First-principles data

We ran r2SCAN+U+rVV10 on triclinic YFeAsO₆ (space group #2) and found that its largest local moment is 3.95 μB, its magnetization is 0.00 T and its energy gain of the FM state over the most stable alternative spin configuration is -100 meV per magnetic atom.

When monoclinic InMoO (space group #10) is calculated with r2SCAN, the density is 7.49 g/cm³, the decomposition energy ΔEd (compound minus competing phases) is 83 meV per atom, the cohesive energy Ec is 4.62 eV atom⁻¹ and the DOS(EF) is 0.36 per eV per atom.

We ran r2SCAN on the (331) surface plane of rocksalt AgBr (space group #225) and found that its surface energy per unit area is 0.24 J/m².

When cubic Zn₆TcO₈ (space group #225) is calculated with r2SCAN, the density is 6.53 g/cm³, the decomposition energy ΔEd (compound minus competing phases) is 128 meV per atom and the cohesive energy Ec is 4.04 eV atom⁻¹.

We ran r2SCAN+U on trigonal TiO₂ (space group #162) and found that its density is 4.32 g/cm³. As measured, TiO2 (rutile, P42/mnm) has a density of 4.25 g/cm³ (synthetic).

When Cr5PdGa6 (space group Immm) is calculated with r2SCAN, the density is 7.37 g/cm³, the decomposition energy ΔEd (compound minus competing phases) is 38 meV per atom, the cohesive energy Ec is 3.39 eV atom⁻¹ and the DOS(EF) is 0.33 per eV per atom.

We ran B3LYP on orthorhombic HfTaN₃ (space group #63) and found that its calculated Eg^dir is 1.01 eV, its density is 11.81 g/cm³ and its decomposition energy ΔEd (compound minus competing phases) is 97 meV per atom.

When orthorhombic ErMo₃ (space group #26) is calculated with r2SCAN (remark: 4f moments left out), the largest local moment is 0.18 μB, the magnetization is 0.01 T, the absolute DOS spin polarization at EF is 1 % and the energy gain of the FM state over the most stable alternative spin configuration is -12 meV per magnetic atom.

We ran r2SCAN on the (100) surface plane of orthorhombic V₂NiCuSi₂ (space group #31) and found that its workfunction is 4.50 eV.

When beta-B₂O₃ (space group #36) is calculated with G₀W₀@r2SCAN, the calculated Eg,dir − Eg (G0W0, no excitonic effects) is 0.26 eV.

We ran PBEsol on Ta4Re3C4 (space group I4/mmm) and found that its ΔHf is -0.47 eV atom⁻¹.

When Ni2Pd5Sb (space group I4/mmm) is calculated with r2SCAN, the atomic volume is 14.6 Å^3/atom.

We ran HSE06 on monoclinic ordered Ba₀.₃₇₅Sr₀.₆₂₅Si₂ (space group #6) and found that its calculated electronic band gap is 1.18 eV.

When orthorhombic YVSi (space group #62) is calculated with r2SCAN, the net spin moment is 0.00 μB per atom.

We ran r2SCAN on rhombohedral BeW₂N₄ (space group #160) and found that its ΔHf is -0.64 eV atom⁻¹.

When monoclinic FeO (space group #14) is calculated with r2SCAN+U, the ΔHf is -1.41 eV atom⁻¹. Measurements on FeO (Fm-3m) find a formation enthalpy of -272 kJ/mol.

When PdC (space group P-3) is calculated with PET-MAD, harmonic, on a structure that the potential relaxed and DFT didn't, the frequency of the softest zone-centre optic mode with a machine-learning interatomic potential (negative when imaginary) is 4 cm^-1, the ω_max(Γ) (MLIP, no LO-TO splitting) is 1498 cm^-1, the phonon ω_min over cell-doubling q (ML potential, < 0 if imaginary) is -27 cm^-1, the MLIP minimum phonon frequency ω_min (negative if imaginary, otherwise 0) is -27 cm^-1 and the highest phonon frequency from a machine-learned interatomic potential is 1522 cm^-1.

When monoclinic Y₂NiSiO₆ (space group #14) is calculated with r2SCAN+U, the largest local moment is 1.64 μB, the magnetization is 0.00 T and the energy gain of the FM state over the most stable alternative spin configuration is -7 meV per magnetic atom.

We ran r2SCAN+U on Li2CrVO4 (space group P4122) (remark: not an altermagnet) and found that its current spin polarization along the optimal direction is 0.00 %, its max. AM spin splitting is 0.00 eV and its mean altermagnetic spin-splitting energy ⟨ΔE⟩ is 0.000 eV.

When monoclinic SrCoMoN₃ (space group #14) is calculated with r2SCAN (remark: the magnetic order is undecided), the net spin moment is 0.00 μB per atom.

When TiC6 (space group P6/mmm) is calculated with r2SCAN, the atomic volume is 8.6 Å^3/atom.

When ScTi4Co3Pd12 (space group R3m) is calculated with PBEsol, the atomic volume is 14.0 Å^3/atom.

When monoclinic Er₂LuC₂ (space group #11) is calculated with r2SCAN, the ΔHf is -0.49 eV atom⁻¹.

We ran r2SCAN on triclinic Be₄Al₇BO₁₆ (space group #1) and found that its compression modulus is 230 GPa.

We ran the RPA on the spins' coupling (on r2SCAN+U's orbitals) on monoclinic NiH₆C₄O₆ (space group #14) and found that its energy of antiparallel relative to parallel spins in the random phase approximation is -8 meV per magnetic atom.

We ran r2SCAN+rVV10 on triclinic LaBiZnO₄ (space group #2) and found that its calculated electronic band gap is 2.96 eV.

When rhombohedral Cu₄Si₃ (space group #166) is calculated with r2SCAN, the ΔHf is 0.01 eV atom⁻¹.

When tetragonal KScO₂ (space group #122) is calculated with r2SCAN, the net spin moment is 0.00 μB per atom.

We ran r2SCAN on rhombohedral Lu₁₀Mo₃Fe₁₅CoAl (space group #160) and found that its ΔHf is -0.07 eV atom⁻¹.

We ran r2SCAN on AlCr2Te4 (space group P-3m1) and found that its modulus of rigidity is 19 GPa and its modulus of elasticity in tension is 50 GPa.

We ran r2SCAN on cubic Sc₁₆RhGa₆Al₉ (space group #225) and found that its modulus of rigidity is 39 GPa and its modulus of elasticity in tension is 102 GPa.

We ran r2SCAN+rVV10 on monoclinic LaAl₃Te₆ (space group #15) and found that its atomic volume is 33.1 Å^3/atom.